Computed values

- OH-terminated α-cristobalite SiO₂(101) with 4.9 single Si-OH groups per nm², band of the symmetric C-H stretch of CH3 bonded to N (3 modes per cell) at the reacting site after the step O-H* + Hf(NEtMe)4 → O-Hf(NEtMe)3* + HNEtMe, 1.6 nm² cell: r2SCAN+rVV10 (remark: the product may have lower forms) mean internuclear distance r of the bonds taking part in the stretch 1.101 Å, longitudinal interatomic force constant (Cartesian IFC) of the bond 27.3 eV/Å²
- clean, 2×1-reconstructed (001) face of silicon, band of the Si-H stretch of SiH3 bonded to Si (mixed with the symmetric Si-H stretch of SiH2 bonded to Ge and Si; 3 modes per cell) at the reacting site after the step Si2H6(g) → Si2H5* + H* (at neighbouring atoms of two dimers in one row (bare Si and bare Ge)), 2.4 nm² cell: rev-vdW-DF2 (remark: the product may have lower forms) mean internuclear distance r of the bonds taking part in the stretch 1.499 Å